Simulation summary

* gaseous As(NEtMe)2(OH), name: bis(ethylmethylamino)(hydroxy)arsine: ωB97X-D3(BJ) distance from the As centre to the nearest ligand N atom 1.819 Å, longest As–N distance from the central atom to a ligand 1.862 Å, As–O interatomic distance 1.794 Å, nitrogen–arsenic–nitrogen angle 96 degrees, θ_min(N–As–O) 94 degrees, largest angle subtended at As by N and O 104 degrees